Rh3W (space group P6_3/mmc, hexagonal) by HSE => D(E) averaged from about 0.4 eV below to about 0.4 eV above EF 0.554 states/eV per atom
Ta4CrRh (space group P2/m) by HSE => calculated VBM–CBM gap 0.00 eV
AlAg2 (space group C2/c, monoclinic) by r²SCAN+rVV10 => formation energy from the elements -0.05 eV atom⁻¹
Zn2Cd3MgS6 (space group P31m, trigonal), (10-10) surface plane, 12.0 Å thin film by EV93 => valence band maximum below the vacuum level 5.87 eV
Ni3PtSi4 (space group P2_1/m, monoclinic) by r²SCAN+rVV10 (remark: doubtful: it includes the strain energy of another functional's geometry) => formation energy from the elements -0.53 eV atom⁻¹
RhZn2Ga (space group P63/mmc), (0001) surface, 11.9 Å film by PET-OMat-S (machine-learned potential) => specific surface energy 0.94 J/m²
TaW5Mo2 (space group I4/mmm), neutral W vacancy (next to 8 W), 32-atom cell by LAK => D(E) averaged from about 0.4 eV below to about 0.4 eV above EF 0.464 states/eV per atom
AlZn2Au4Mg (space group R-3m, rhombohedral) by PET-OMat-S (machine-learned potential) => G_Hill 14.65 GPa, E_VRH 41.85 GPa, C11 138.9 GPa, C12 89.22 GPa, C13 71.16 GPa, C33 135.6 GPa
W2Si (space group I4/mcm), neutral C interstitial, 24-atom cell, Si-rich by GGA-PBEsol => E_form 2.64 eV
PtLaAs (space group I4_1md, tetragonal), (110) surface plane, 8.9 Å thin film by GGA-PBEsol => vacuum work function 3.69 eV
ZnGeTe (space group P3m1, trigonal) by r²SCAN => V/N 22.5 Å³/atom
MnLa2BaS5 (space group I4/mcm, tetragonal), Zr incorporated on the La sublattice (Zr_{La}), 1 out of 8 by HSE (remark: not the ground state) => cell spin magnetic moment 19 μB, largest atomic spin magnetic moment 4.162 μB
Pd8SnPb3 (space group Pm) by r²SCAN (remark: doubtful: it includes the strain energy of another functional's geometry) => formation energy referenced to the Pnma phases of Pd2Sn and Pd2Pb 4.994 meV atom⁻¹
GaAlIn6As6P2 (space group I4/mmm, tetragonal) by r²SCAN => formation energy from the elements -0.12 eV atom⁻¹
AlGd3MgS7 (space group P6_3, hexagonal), neutral native S interstitial (S_{i}), supercell of 24 atoms by GGA-PBEsol => cell spin magnetic moment 42 μB, largest atomic spin magnetic moment 6.926 μB
Ga2CuPt4La (space group R-3m, rhombohedral) by GGA-PBEsol => C33 188.7 GPa, C44 35.22 GPa, Hill-averaged Poisson ratio 0.380
Y3Sb2S (space group P-3m1) by HSE => D(E) averaged from about 0.4 eV below to about 0.4 eV above EF 0.251 states/eV per atom
Cr (space group Pm-3n), Al substituting for Cr (12-fold site), 1 in 32 by HSE => D(E) averaged from about 0.4 eV below to about 0.4 eV above EF 0.506 states/eV per atom
LaCa4B3O10 (space group Cm, monoclinic) by DFT-LDA => calculated maximum gap around the Fermi energy 4.110 eV, calculated gap between the highest occupied and lowest unoccupied levels 4.110 eV
GaNiCoFe (space group I-4m2, tetragonal), neutral Ni-on-Ga antisite defect (Ni_{Ga}), 32-atom cell, chemical potentials of the pure elements by GGA-PBEsol => E_form 0.77 eV
CoNi2Te2 (space group Ibam), (010) surface, 20.7 Å film by r²SCAN+rVV10 => vacuum work function 4.44 eV
Zn2HgS2Te (space group P3m1, trigonal), Se incorporated on the Te sublattice (Se_{Te}) (next to 4 Zn), 1 out of 8 by DFT-LDA => calculated gap between the highest occupied and lowest unoccupied levels 0.000 eV
Co2La4Mg3 (space group P2/m, monoclinic), neutral vacancy on the Mg sublattice (V_{Mg}) (10-fold site), 36-atom cell, chemical potentials of the pure elements by r²SCAN+SOC (remark: doubtful: it includes the strain energy of another functional's geometry) => E_form 1.17 eV
Bi2In2CuAg (space group F222, orthorhombic), (110) surface plane, 9.7 Å thin film by HSE => calculated VBM–CBM gap 0.00 eV
BiLa6O12 (space group R-3, rhombohedral), N incorporated on the O sublattice (N_{O}) (next to 1 Bi), 1 out of 24 by GGA-PBEsol => lattice parameter a 10.42 Å, lattice constant c 9.875 Å, average nearest-neighbor distance at the doped site 2.173 Å, volumetric strain based on volume per atom 0.514 %
PuCl3 (space group P63/m), neutral He interstitial, 24-atom cell by r²SCAN+SOC (remark: doubtful: the result may have an error that comes from the set-up or the analysis) => cell spin magnetic moment 29.03 μB
Zr6Co4AgAu (space group I4/mmm) by TM (remark: doubtful: it includes the strain energy of another functional's geometry) => formation energy from the elements -0.24 eV atom⁻¹
Ni2Co2Ru3 (space group R-3m, rhombohedral), (0001) surface plane, 14.3 Å thin film by PBEsol+DMFT => highest long-lived on-site d-electron moment in the paramagnetic (PM) phase 0.536 μB, max. instantaneous d moment 1.611 μB, quasiparticle mass renormalisation 1.796
ZnCd3Se2Te2 (space group Pm, monoclinic), Cl incorporated on the Se sublattice (Cl_{Se}) (next to 3 Cd and 1 Zn), 1 out of 8 by GGA-PBEsol => substitution energy 0.64 eV
Bi2Mg4N (space group I4/mmm, tetragonal) by GGA-PBEsol (remark: without LO-TO splitting) => highest phonon wavenumber at q = 0 (without LO–TO splitting) 473 cm-1
LiGaPb2O6 (space group P-31m), V substituting for Pb, 1 in 6 by DFT-LDA (remark: doubtful: it includes the strain energy of another functional's geometry) => substitution energy -4.57 eV
GaZn3Pt4Sr2 (space group C222, orthorhombic), Cu incorporated on the Pt sublattice (Cu_{Pt}) (site 1 of 3), 1 out of 12 by PET-OMat-S (machine-learned potential) => substitution energy 1.15 eV